First-principles data

## Fr4AmO5 [C2]
r²SCAN results
volume: 25.9 Å³/atom

## (H3O)I·2H2O [Cc]
r2SCAN+rVV10 results
volume: 10.6 Å³/atom

## Pb5PoS4 [Immm]
r2SCAN+rVV10 results
volume: 28.3 Å³/atom

## Rb<sub>5</sub>NaAs<sub>2</sub> [P6<sub>3</sub>/mmc]
r2SCAN+rVV10 results
volume: 41.3 Å³/atom

## Ti<sub>4</sub>Pt<sub>5</sub>Zn [P4/mmm]
r²SCAN results
volume: 15.1 Å³/atom

## Ac<sub>2</sub>PtO<sub>4</sub> [Cmce]
r²SCAN results
volume: 16.5 Å³/atom

## Zr2Ir2BiSb [Pm]
r²SCAN results
volume: 21.7 Å³/atom

## C12H17NS2 [P21]
r2SCAN+rVV10 results
volume: 9.0 Å³/atom